Ag4Al3 (I4mm, tetragonal) | WC (remark: doubtful) | density of states within about 0.2 eV of the Fermi level: 0.394 states/eV per atom
MnB4 (Immm, orthorhombic), +4.5% shear deformation between [001] and [100] | WC | density of states within about 0.2 eV of the Fermi level: 0.151 states/eV per atom | spin polarisation near the Fermi level: -15.15 % | largest spin moment on one atom: 0.565 μB
Zr6In2N (P4/mmm, tetragonal), uniaxial strain ε = +0.5% along [110] | DFT (PBEsol) | density of states within about 0.2 eV of the Fermi level: 1.002 states/eV per atom | energy relative to the unstrained cell: 0.136 meV/atom | uniaxial stress, positive in tension: 0.524 GPa
Y4Al5Zn (Amm2), +1% uniaxial strain along [100] | r²SCAN+SOC | density of states within about 0.2 eV of the Fermi level: 0.723 states/eV per atom